Computed values

Task: estimate the r2SCAN result for HfZrAu6 [C2/m].
Answer: asymmetry parameter of the electric field gradient at Hf 0.20

Q: What does r2SCAN+U+rVV10 give for rhombohedral CdMn3I8 [R-3m]?
A: The asymmetry parameter of the electric field gradient at Cd is 0.00 and the asymmetry parameter of the electric field gradient at Mn is 0.06.

Task: estimate the r2SCAN result for orthorhombic NbMoRhIr [Pmmm].
Answer: asymmetry parameter of the electric field gradient at Mo 0.00

Q: What does r2SCAN give for monoclinic Ta2Ni3Pt2 [C2/m]?
A: The asymmetry parameter of the electric field gradient at Ta is 0.20, the electric field gradient Vzz at Pt is -8.92 ×10²¹ V/m² and the asymmetry parameter of the electric field gradient at Pt is 0.55.

Task: estimate the r2SCAN+rVV10 result for monoclinic Tl2HgSnCl4 [C2/m].
Answer: asymmetry parameter of the electric field gradient at Tl 0.23, electric field gradient Vzz at Hg -2.59 ×10²¹ V/m², asymmetry parameter of the electric field gradient at Hg 0.73, size of the Hg NMR quadrupolar coupling CQ 24.2 MHz and highest nuclear quadrupole resonance frequency of mercury 13.1 MHz

Q: What does r2SCAN give for orthorhombic Mg5Rh2Pt [Pbam]?
A: The asymmetry parameter of the electric field gradient at Rh is 0.02, the electric field gradient Vzz at Pt is 17.2 ×10²¹ V/m² and the asymmetry parameter of the electric field gradient at Pt is 0.38.

Q: What does r2SCAN+rVV10 give for monoclinic SrSbAs [P21/m]?
A: The asymmetry parameter of the electric field gradient at Sb is 0.11.

Q: What does r2SCAN+rVV10 give for triclinic C12H16AuNS [P-1]?
A: The asymmetry parameter of the electric field gradient at N is 0.10, the highest nuclear quadrupole resonance frequency of nitrogen is 0.282 MHz, the electric field gradient Vzz at Au is -76.9 ×10²¹ V/m² and the asymmetry parameter of the electric field gradient at Au is 0.19.

Q: What does r2SCAN give for La2IrPt3Sb4 [P-4m2]?
A: The asymmetry parameter of the electric field gradient at La is 0.15, the electric field gradient Vzz at Ir is -15.4 ×10²¹ V/m² and the asymmetry parameter of the electric field gradient at Ir is 0.00.

Q: What does r2SCAN give for the 193Ir Mössbauer spectrum of cubic MnRuIrGe [F-43m]?
A: The asymmetry parameter of the electric field gradient at Ir is 0.00.

Task: estimate the r2SCAN result for triclinic Co2NiIr2 [P-1].
Answer: asymmetry parameter of the electric field gradient at Ni 0.12

Q: What does r2SCAN give for NiIr3Si2 [Pmc21]?
A: The asymmetry parameter of the electric field gradient at Ni is 0.05.

Task: estimate the r2SCAN+rVV10 result for CaY2P [R-3m].
Answer: asymmetry parameter of the electric field gradient at Ca 0.00, asymmetry parameter of the electric field gradient at Y 0.00 and asymmetry parameter of the electric field gradient at P 0.00

Q: What does r2SCAN give for orthorhombic TiNbPt2 [Cmmm]?
A: The asymmetry parameter of the electric field gradient at Nb is 0.82.

Q: What does r2SCAN give for orthorhombic CaPt2Ge [Cmcm]?
A: The asymmetry parameter of the electric field gradient at Ge is 0.38.

Q: What does r2SCAN give for triclinic Rh2Ir7Pt [P-1]?
A: The asymmetry parameter of the electric field gradient at Rh is 0.51, the electric field gradient Vzz at Pt is -1.51 ×10²¹ V/m² and the asymmetry parameter of the electric field gradient at Pt is 0.95.

Task: estimate the r2SCAN result for WRuRhIr [Pmmm].
Answer: asymmetry parameter of the electric field gradient at W 0.99

Q: What does r2SCAN give for orthorhombic Sr2Pt2Sn [Immm]?
A: The asymmetry parameter of the electric field gradient at Sn is 0.13.

Q: What does r2SCAN give for tetragonal Ni2PtAl [P4/mmm]?
A: The asymmetry parameter of the electric field gradient at Ni is 0.07, the electric field gradient Vzz at Pt is -17.7 ×10²¹ V/m² and the asymmetry parameter of the electric field gradient at Pt is 0.00.

Q: What does r2SCAN give for orthorhombic Mg5Rh2Au [Pbam]?
A: The asymmetry parameter of the electric field gradient at Rh is 0.45, the electric field gradient Vzz at Au is 8.44 ×10²¹ V/m², the asymmetry parameter of the electric field gradient at Au is 0.65, the size of the Au NMR quadrupolar coupling CQ is 112 MHz and the highest nuclear quadrupole resonance frequency of gold is 59.6 MHz.

Q: What does r2SCAN give for TaRh2Pt6 [P42/mnm]?
A: The asymmetry parameter of the electric field gradient at Ta is 0.51, the electric field gradient Vzz at Rh is -0.40 ×10²¹ V/m² and the asymmetry parameter of the electric field gradient at Rh is 0.10.

Task: estimate the r2SCAN result for orthorhombic Y2RhPtIn4 [Amm2].
Answer: asymmetry parameter of the electric field gradient at Rh 0.07, electric field gradient Vzz at Pt 8.75 ×10²¹ V/m² and asymmetry parameter of the electric field gradient at Pt 0.76

Q: What does r2SCAN give for orthorhombic MoRh5Pt6 [Immm]?
A: The asymmetry parameter of the electric field gradient at Mo is 0.01.

Q: What does r2SCAN+rVV10 give for La3CoBi [Pm-3m]?
A: The asymmetry parameter of the electric field gradient at La is 0.00.

Task: estimate the r2SCAN+rVV10 result for FrLaHgTe3 [Cmcm].
Answer: asymmetry parameter of the electric field gradient at Fr 0.09, electric field gradient Vzz at Hg -14.8 ×10²¹ V/m², asymmetry parameter of the electric field gradient at Hg 0.34, size of the Hg NMR quadrupolar coupling CQ 138 MHz and highest nuclear quadrupole resonance frequency of mercury 70.5 MHz

Q: What does r2SCAN give for cubic Ca12AgZn6 [Im-3]?
A: The asymmetry parameter of the electric field gradient at Zn is 0.90, the size of the Zn NMR quadrupolar coupling CQ is 9.28 MHz and the highest nuclear quadrupole resonance frequency of zinc is 2.50 MHz.

Task: estimate the r2SCAN result for orthorhombic MoPdPt [Pnma].
Answer: asymmetry parameter of the electric field gradient at Mo 0.02

Task: estimate the r2SCAN result for KBiHg2F8 [Pmmm].
Answer: asymmetry parameter of the electric field gradient at Bi 0.33

Task: estimate the r2SCAN result for orthorhombic Ta2Nb10RuAu3 [Pmmm].
Answer: asymmetry parameter of the electric field gradient at Ru 0.02

Task: estimate the r2SCAN result for orthorhombic Pd2PtZn2 [Cmmm].
Answer: asymmetry parameter of the electric field gradient at Pd 0.19, electric field gradient Vzz at Pt 11.9 ×10²¹ V/m² and asymmetry parameter of the electric field gradient at Pt 0.04

Task: estimate the r2SCAN result for CoPt2Al4 [R-3m].
Answer: asymmetry parameter of the electric field gradient at Co 0.14, electric field gradient Vzz at Pt -2.03 ×10²¹ V/m² and asymmetry parameter of the electric field gradient at Pt 0.52

Task: estimate the r2SCAN result for CrMnIr4Ga2 [P4/mmm].
Answer: asymmetry parameter of the electric field gradient at Cr 0.11 and asymmetry parameter of the electric field gradient at Mn 0.41